Within r2SCANh, SrI2 (strontium iodide) [P-62m] is found to have a calculated band gap of 4.21 eV.
palladium copper arsenide (PdCu4As) [F-43m] was studied in r2SCAN-L, where its calculated band gap equals 0.00 eV.